Ga2S2Te in No. 9 by PET-OMAD-S+D3(BJ) (machine-learned potential) → Voigt–Reuss–Hill shear modulus 21.76 GPa, VRH Young's modulus 54.09 GPa, Poisson's ratio (Voigt–Reuss–Hill average) 0.243, longitudinal sound speed in the polycrystalline material 3.702 km/s, isotropic aggregate VS 2.157 km/s, Debye characteristic temperature from elastic data 248.7 K
HfIrCoIn in No. 216 by SevenNet-l3i5 (machine-learned potential) → Voigt–Reuss–Hill shear modulus 27.01 GPa, VRH Young's modulus 77.13 GPa, single-crystal elastic constant C11 189.4 GPa, single-crystal elastic constant C12 171.9 GPa, single-crystal elastic constant C44 54.82 GPa, Poisson's ratio (Voigt–Reuss–Hill average) 0.428
Mn2GeBr6 in No. 12 by rVV10 → Voigt–Reuss–Hill shear modulus 10.33 GPa, VRH Young's modulus 26.89 GPa, largest atomic spin magnetic moment 4.516 μB, Poisson's ratio (Voigt–Reuss–Hill average) 0.302
V14PdIr in No. 221 by MACE-MPA-0 (machine-learned potential) → Voigt–Reuss–Hill shear modulus 58.27 GPa, VRH Young's modulus 159.1 GPa, highest phonon frequency at q = 0 for the cell used in the calculation 273.6 cm-1, energy of mixing ΔE_mix (reference states: V7Ir and V7Pd, both in space group Im-3m) 2.316 meV/atom, Poisson's ratio (Voigt–Reuss–Hill average) 0.365, longitudinal sound speed in the polycrystalline material 5.941 km/s
Pd2Ni6N in No. 225 by SevenNet-l3i5 (machine-learned potential) → Voigt–Reuss–Hill shear modulus 57.10 GPa, VRH Young's modulus 156.6 GPa, single-crystal elastic constant C11 275.2 GPa, single-crystal elastic constant C12 166.6 GPa, single-crystal elastic constant C44 59.04 GPa, Poisson's ratio (Voigt–Reuss–Hill average) 0.371
La2Au3GaAl4 in No. 115 by PET-MAD-S 1.6 (machine-learned potential) → Voigt–Reuss–Hill shear modulus 39.02 GPa, VRH Young's modulus 102.8 GPa, single-crystal elastic constant C11 146.2 GPa, single-crystal elastic constant C12 47.97 GPa, single-crystal elastic constant C13 77.71 GPa, single-crystal elastic constant C33 152.6 GPa
InPS2Se2 in C2 by PET-MAD-S 1.6 (machine-learned potential) → Voigt–Reuss–Hill shear modulus 11.46 GPa, VRH Young's modulus 28.97 GPa, Poisson's ratio (Voigt–Reuss–Hill average) 0.264, longitudinal sound speed in the polycrystalline material 3.078 km/s, isotropic aggregate VS 1.743 km/s, Debye characteristic temperature from elastic data 192.4 K
Al4Se4TeS in No. 25 by PET-OMat-S+D3(BJ) (machine-learned potential) → Voigt–Reuss–Hill shear modulus 19.57 GPa, VRH Young's modulus 47.35 GPa, highest phonon frequency at q = 0 for the cell used in the calculation 475.5 cm-1, Poisson's ratio (Voigt–Reuss–Hill average) 0.210, longitudinal sound speed in the polycrystalline material 3.853 km/s, isotropic aggregate VS 2.336 km/s
Sr2PtZn in No. 38 by PET-MAD-S 1.6 (machine-learned potential) → Voigt–Reuss–Hill shear modulus 22.75 GPa, VRH Young's modulus 57.91 GPa, Poisson's ratio (Voigt–Reuss–Hill average) 0.273, longitudinal sound speed in the polycrystalline material 3.364 km/s, isotropic aggregate VS 1.881 km/s, Debye characteristic temperature from elastic data 205.0 K
Sc3ZnAl2 in P4/mmm by SevenNet-l3i5 (machine-learned potential) (remark: doubtful: it relaxed to a cell whose proportions differ from the given one's by over 8%) → Voigt–Reuss–Hill shear modulus 26.07 GPa, VRH Young's modulus 70.51 GPa, single-crystal elastic constant C11 107.7 GPa, single-crystal elastic constant C12 55.23 GPa, single-crystal elastic constant C13 75.18 GPa, single-crystal elastic constant C33 89.55 GPa
PtNi3 in No. 166 by EAM (force field) → Voigt–Reuss–Hill shear modulus 70.12 GPa, VRH Young's modulus 189.4 GPa, single-crystal elastic constant C11 263.0 GPa, single-crystal elastic constant C12 185.1 GPa, single-crystal elastic constant C44 103.9 GPa, Poisson's ratio (Voigt–Reuss–Hill average) 0.350
Mg2VI6 in No. 162 by PET-OMat-S+D3(BJ) (machine-learned potential) → Voigt–Reuss–Hill shear modulus 10.21 GPa, VRH Young's modulus 25.67 GPa, single-crystal elastic constant C11 50.29 GPa, single-crystal elastic constant C12 12.08 GPa, single-crystal elastic constant C13 6.58 GPa, single-crystal elastic constant C33 21.94 GPa